Computed values

r2SCAN meta-GGA run on monoclinic bismuth vanadate (BiVO4) [C2] finished: C44 = 16.3 GPa, C55 = 57.7 GPa, C66 = 13.7 GPa, C15 = 18.1 GPa, C25 = -16.4 GPa, C35 = 19.2 GPa
r2SCAN meta-GGA run on monoclinic lead tetragermanate (PbGe4O9) [C2] finished: C44 = 52.8 GPa, C55 = 66.5 GPa, C66 = 35.5 GPa, C15 = -5.1 GPa, C25 = -14.6 GPa, C35 = -5.6 GPa
r2SCAN+U and HSE06 run on monoclinic CuMgMn3O8 [Cm] finished: C11 = 195 GPa, C12 = 84.5 GPa, C13 = 105 GPa, C22 = 256 GPa, C23 = 73.3 GPa, C33 = 227 GPa
r2SCAN meta-GGA run on cubic Li2MgSi [P-43m] finished: C11 = 79.7 GPa, C12 = 30.7 GPa, C44 = 61.6 GPa
r2SCAN meta-GGA run on Y3CuSnS7 [P63] finished: C11 = 115 GPa, C12 = 41.1 GPa, C13 = 47.8 GPa, C33 = 79.6 GPa, C44 = 31.6 GPa
r2SCAN+rVV10 and r2SCAN run on orthorhombic PdSeS [P212121] finished: C11 = 168 GPa, C12 = 28.8 GPa, C13 = 31.0 GPa, C22 = 210 GPa, C23 = 23.6 GPa, C33 = 34.5 GPa
r2SCAN+U and PBEsol+U run on tetragonal CuFe2InSe4 [I-42m] finished: C11 = 72.9 GPa, C12 = 53.4 GPa, C13 = 51.1 GPa, C33 = 81.8 GPa, C44 = 31.5 GPa, C66 = 29.6 GPa
r2SCAN+rVV10 and r2SCAN run on MgBeTe2 [Pmn21] finished: C44 = 30.4 GPa, C55 = 28.2 GPa, C66 = 14.1 GPa
r2SCAN meta-GGA run on orthorhombic pentacalcium trialuminate (Ca5Al6O14) [Cmc21] finished: C11 = 204 GPa, C12 = 74.6 GPa, C13 = 68.2 GPa, C22 = 209 GPa, C23 = 58.9 GPa, C33 = 198 GPa
r2SCAN meta-GGA run on Ca2LaSbO6 [Pc] finished: C11 = 224 GPa, C12 = 109 GPa, C13 = 85.6 GPa, C22 = 229 GPa, C23 = 81.1 GPa, C33 = 215 GPa
r2SCAN+U and HSE06 run on MnFe(PO4)2 [Pmc21] finished: C44 = 50.9 GPa, C55 = 48.5 GPa, C66 = 22.3 GPa
PBEsol+U run on MgMnTi(PO4)3 [Cc] finished: C44 = 58.7 GPa, C55 = 46.1 GPa, C66 = 52.1 GPa, C15 = 1.3 GPa, C25 = 16.3 GPa, C35 = 21.4 GPa
r2SCAN meta-GGA run on huntite-type dysprosium aluminum borate finished: C11 = 420 GPa, C12 = 214 GPa, C13 = 100 GPa, C33 = 278 GPa, C44 = 75.7 GPa, C14 = 26.0 GPa
r2SCAN+rVV10 and r2SCAN run on hexagonal LiClO4·3H2O [P63mc] finished: C11 = 59.7 GPa, C12 = 24.5 GPa, C13 = 12.2 GPa, C33 = 34.8 GPa, C44 = 11.5 GPa
r2SCAN meta-GGA run on orthorhombic copper germanium sulfide (Cu2GeS3) [Cmc21] finished: C11 = 138 GPa, C12 = 59.8 GPa, C13 = 45.0 GPa, C22 = 134 GPa, C23 = 45.8 GPa, C33 = 163 GPa
r2SCAN meta-GGA run on LiBa4CuO4(CO3)2 [I-42m] finished: C11 = 148 GPa, C12 = 37.4 GPa, C13 = 49.8 GPa, C33 = 123 GPa, C44 = 29.4 GPa, C66 = 37.5 GPa
r2SCAN+U and HSE06 run on monoclinic Na2MnGeO4 [Pc] finished: C46 = 0.0 GPa
r2SCAN+rVV10 and r2SCAN run on hexagonal BaCuAs [P-6m2] finished: C11 = 125 GPa, C12 = 37.6 GPa, C13 = 27.1 GPa, C33 = 108 GPa, C44 = 32.9 GPa
r2SCAN meta-GGA run on Rb2TiF6 [P63mc] finished: C11 = 42.6 GPa, C12 = 17.2 GPa, C13 = 16.8 GPa, C33 = 36.0 GPa, C44 = 12.1 GPa
r2SCAN meta-GGA run on rhombohedral SrLa2HfO6 [R3] finished: C11 = 227 GPa, C12 = 121 GPa, C13 = 68.3 GPa, C33 = 119 GPa, C44 = 48.6 GPa, C14 = 2.0 GPa
r2SCAN meta-GGA run on monoclinic Ag3GeF7 [Cm] finished: C11 = 46.1 GPa, C12 = 38.7 GPa, C13 = 42.1 GPa, C22 = 67.9 GPa, C23 = 53.1 GPa, C33 = 69.3 GPa
r2SCAN meta-GGA run on orthorhombic CsBiNb2O7 [Pmc21] finished: C11 = 80.4 GPa, C12 = 39.7 GPa, C13 = 38.2 GPa, C22 = 145 GPa, C23 = 33.5 GPa, C33 = 133 GPa
r2SCAN+rVV10 and r2SCAN run on monoclinic CaGeTe2 [Pm] finished: C46 = 3.1 GPa
r2SCAN meta-GGA run on YP3O9 [Cc] finished: C11 = 99.8 GPa, C12 = 20.3 GPa, C13 = 13.3 GPa, C22 = 66.6 GPa, C23 = 23.8 GPa, C33 = 51.9 GPa